First-principles data

At the r2SCAN meta-GGA level, RbCON$_4$H [P$\bar{1}$] shows a ΔE$_f$ of -0.41 eV atom⁻¹.

At the r2SCAN meta-GGA level, Ga$_5$Rh$_6$Fe [Cmmm] shows a ΔE$_f$ of -0.67 eV atom⁻¹.

At the r2SCAN meta-GGA level, GaZn$_3$Ca$_2$ [Cm] shows a ΔE$_f$ of -0.41 eV atom⁻¹.

According to r2SCAN meta-GGA, Sn$_3$NiZr$_5$ [P6$_3$/mcm] has a ΔE$_f$ of -0.61 eV atom⁻¹.

At the r2SCAN meta-GGA level, AgPd$_3$Zr$_8$ [P4/mmm] shows a ΔE$_f$ of -0.39 eV atom⁻¹.

According to r2SCAN meta-GGA, VLiN$_2$ [I$\bar{4}$2d] has a ΔE$_f$ of -1.00 eV atom⁻¹.

According to r2SCAN meta-GGA, In$_3$CoLu$_8$ [P6$_3$mc] has a ΔE$_f$ of -0.40 eV atom⁻¹.

According to r2SCAN meta-GGA, Zn$_3$Ni$_2$Si [Fd$\bar{3}$m] has a ΔE$_f$ of -0.33 eV atom⁻¹.

At the r2SCAN+U level, Rb2AgCoO4 [Amm2] shows a ΔE$_f$ of -1.11 eV atom⁻¹.

According to r2SCAN+U, MoTiF$_6$ [C2/m] has a ΔE$_f$ of -3.22 eV atom⁻¹.

According to r2SCAN+rVV10, Sn$_2$BaTe$_3$ [Pmc2$_1$] has a ΔE$_f$ of -0.84 eV atom⁻¹.

At the r2SCAN meta-GGA level, Y6CN2S3 [C2/m] shows a ΔE$_f$ of -1.94 eV atom⁻¹.